DFT results

When an atomically thin sheet of WMo2S4Te2 (#8) (2 layers thick) is calculated with r2SCAN+D3(BJ), the calculated lowest direct bandgap is 1.401 eV.
We ran sX-LDA on the (110) surface of NaCaP (#216) (d_slab = 14.2 Å) and found that its calculated lowest direct bandgap is 1.709 eV.
When the (110) surface of In6PSb5 (#12) (d_slab = 7.9 Å) is calculated with HSE06, the calculated lowest direct bandgap is 0.802 eV.
When a film, in (110) orientation, of HfO2 (approximately 11 Å thick) is calculated with HSE12+SOC, the calculated lowest direct bandgap is 5.753 eV.